rev-vdW-DF2 predicts that Cd5HgSe4Te2 in P3m1 (+1.5% uniaxial strain along [11-20]) has a V/N of 32 Å³ per atom.

TPSS predicts that orthorhombic Pb3STeSe in Cmcm has a hole conductivity effective mass (directional harmonic mean) of 0.155 m_e.

HSE06 hybrid DFT gives monoclinic Ba2MgCdZn2Se6 in C2/m (+1.6% equibiaxial strain in (010)) a calculated bandgap energy of 2.8 eV.

r2SCAN meta-GGA predicts that PbCd3Se2S2 in C2 has a low-frequency dielectric constant of 11.

DFT (PBEsol) gives Mg2HgZn3S6 in P3m1 an electron band mass of 0.16 m_e.

r2SCAN meta-GGA predicts that triclinic ZnTlAlSe3Te in P1 (-0.5% equibiaxial strain in (001)) has a calculated bandgap energy of 0.9 eV.

r2SCAN meta-GGA gives tetragonal indium(III) phosphate in I-4 (remark: doubtful) a hole conductivity effective mass (directional harmonic mean) of 4.447 m_e.

r2SCAN meta-GGA gives trigonal CV2 in P-3m1 (+1.2% uniaxial deformation along [11-20]) a N(E) within ~0.2 eV of E_F of 0.489 states/eV per atom, a mean Fermi speed of 3.333 10⁵ m/s, a strain energy per atom of 2.220 meV per atom and a uniaxial stress (+ tensile, − compressive) of -0.683 GPa.

DFT (PBEsol) predicts that rhombohedral NiVF6 in R-3 (remark: not the ground state) has an incompressibility of 27 GPa.

PBEsol on HSE06 bands+SOC gives ScGa2AlN4 in Amm2 a μ_n (directional avg., T = 300 K) of 1062 cm²/Vs, an electron mobility parallel to the applied stress at 300 K of 1102 cm²/Vs, a mean electron mobility transverse to the applied stress at 300 K of 1041 cm²/Vs, a hole mobility at 300 K averaged over x, y and z of 33.09 cm²/Vs, a longitudinal hole mobility μ_h (along the stress, T = 300 K) of 11.63 cm²/Vs and an average hole mobility perpendicular to the stress at 300 K of 43.82 cm²/Vs.

AM05 predicts that rhombohedral ScGaAl2N4 in R3m (+1.5% equibiaxial strain in (0001)) has a calculated bandgap energy of 2.7 eV.

SevenNet-l3i5 (machine-learned potential) gives V5Ir in Cmmm an incompressibility of 213 GPa.

HSE06 hybrid DFT predicts that tetragonal Ti3Au2Ga in P4/mmm (keeping the Ti3Pt2Ga lattice) has a N(E) within ~0.2 eV of E_F of 0.774 states/eV per atom.

PET-OMat-S (machine-learned potential) predicts that CaHfPt2Sn in I-4m2 has an incompressibility of 103 GPa.

MS-PBEl gives orthorhombic CaPd3Au2 in Cmmm a N(E) within ~0.4 eV of E_F of 0.591 states/eV per atom.

DFT-LDA predicts that BaSr2Pb3Se6 in C2/m (remark: doubtful: it includes the strain energy of another functional's geometry) has an E_f of -1.3 eV atom⁻¹.